## Mo substituting for Al at the Σ3 (112)[1-10] symmetric tilt grain boundary in CsCl-type RhAl, substituting on the most open Al site, one solute atom per 0.87 nm²
r2SCAN results
remark: not checked against measurements
solute binding energy relative to a substitutional site in bulk RhAl, negative if bound: -0.56 eV